{"compound": "orthorhombic NbCuZnGa", "space_group": "Pmmm", "method": "r2SCAN", "incompressibility [GPa]": 150}